{"compound": "ZnTaNi2", "space_group": "No. 123", "method": "PBEsol", "elastic Debye temperature [K]": 356.2}
{"compound": "ZnGaSnBi3", "space_group": "No. 44", "system": "using the ZnGaSnSb3 cell parameters", "method": "r2SCAN", "elastic Debye temperature [K]": 167.2}
{"compound": "HfZrOsCo", "space_group": "No. 216", "method": "r2SCAN", "elastic Debye temperature [K]": 336.7}
{"compound": "Nb3Rh", "space_group": "No. 63", "method": "r2SCAN", "elastic Debye temperature [K]": 363.6}
{"compound": "YMnRh2", "space_group": "No. 47", "method": "PET-OMat-S (machine-learned potential)", "elastic Debye temperature [K]": 323.7}
{"compound": "Ba4SbTe2I", "space_group": "No. 139", "method": "PBEsol", "elastic Debye temperature [K]": 167.4}
{"compound": "ZrTiPt2Si2", "space_group": "No. 115", "method": "N12", "elastic Debye temperature [K]": 353.5}
{"compound": "LuZr4In", "space_group": "No. 65", "method": "PBEsol", "elastic Debye temperature [K]": 227.2}
{"compound": "Cs2Te5", "space_group": "No. 12", "method": "PBEsol", "elastic Debye temperature [K]": 126.1}
{"compound": "TaMoN2", "space_group": "No. 51", "method": "PBEsol", "elastic Debye temperature [K]": 594.3}
{"compound": "Ir2Ga5", "space_group": "No. 15", "method": "PBEsol", "elastic Debye temperature [K]": 329.7}
{"compound": "YbBr2 (ytterbium(II) bromide)", "space_group": "No. 58", "method": "HSE06", "elastic Debye temperature [K]": 151.2}
{"compound": "ordered CdSe0.5Te0.5", "space_group": "No. 156", "method": "LDA", "elastic Debye temperature [K]": 169.9}
{"compound": "NiMoCl6", "space_group": "No. 148", "method": "HSE06", "elastic Debye temperature [K]": 312.8}
{"compound": "InAl3NAs3", "space_group": "No. 25", "method": "MACE-MPA-0 (machine-learned potential)", "elastic Debye temperature [K]": 306.4}
{"compound": "ordered Ir2Si0.5Ge0.5", "space_group": "No. 31", "method": "r2SCAN", "elastic Debye temperature [K]": 343.3}